Calculated properties

YMg5Rh(100) slab (Cmcm, orthorhombic), top layer YMg5Rh, then YMg5Rh by r2SCAN meta-GGA => work function 3.57 eV
AlB2-type BaGa2(10-10) slab, top layer half a plane of Ba, then Ga by r2SCAN meta-GGA => work function 2.12 eV
diamond (carbon), interstitial Pd by r²SCAN with HSE06 band edges => zero phonon line (hole capture at charge -1) 3.81 eV, relaxation energy (hole capture at charge -1) 0.06 eV, emission peak if radiative (hole capture at charge -1) 3.75 eV, emission width at 300 K (hole capture at charge -1) 0.13 eV
Mn2GeS4(010) slab (Pnma, orthorhombic), top layer MnGeS2, then S, from the bulk band edges by r2SCAN meta-GGA => electron affinity 4.31 eV
FeGeAsO(001) slab (P4/nmm, tetragonal), top layer Fe2O2, then As and, on the other side, top layer As, then 2 Ge by r²SCAN+rVV10 => mean surface energy 0.20 J/m², mean tensile surface stress averaged over directions 0.0 N/m
3R-NbSe2 (R3m), dilute Ir solute by r²SCAN+rVV10 (remark: it replaces Nb) => heat of solution at saturation 0.11 eV, change of volume -7.6 Å³ per solute atom
molybdenum sulfide selenide (P-3m1, trigonal), Se on the Mo site by DD-RSH-CAM => transition level above valence band (0/-1) 0.62 eV, transition level below conduction band (0/-1) 0.65 eV
BaMg6Ag4(0001) slab (P-6m2, hexagonal), top layer Mg3Ag3, then BaMg3Ag by r2SCAN meta-GGA => work function 3.79 eV
Ba4MgSi2N6 (Fddd, orthorhombic), O atom occupying a N lattice site, 32h site at (0.09, 0.37, 0.44), under the most favorable growth conditions for the defect by r²SCAN with HSE06 band edges (remark: further charges may be stable) => formation energy with Fermi level at valence band top (charge +1) -1.20 eV, formation energy with Fermi level at valence band top (charge 0) 1.33 eV
Sr(H2PO2)2 (C2/c), (001) surface, ending in HO over O, from the bulk band edges by HSE06 hybrid DFT => electron affinity 1.02 eV
TiPdGe(210) slab (Pnma, orthorhombic), top layer Ge, then Ti by r2SCAN meta-GGA => surface energy 1.55 J/m²
baddeleyite (zirconium oxide), Ta atom occupying a Zr lattice site complexed with a C atom occupying an O lattice site by r2SCAN meta-GGA => lowest energy found relative to the nearest pair (charge -1, 3.88 Å apart) 0.69 eV, lowest energy found relative to the nearest pair (charge -1, 4.05 Å apart) 0.70 eV, lowest energy found relative to the nearest pair (charge -1, 4.27 Å apart) 0.69 eV, lowest energy found relative to the nearest pair (charge -1, 4.4 Å apart) 0.73 eV, lowest energy found relative to the nearest pair (charge -1, 4.47 Å apart) 0.68 eV, lowest energy found relative to the nearest pair (charge -1, 4.52 Å apart) 0.58 eV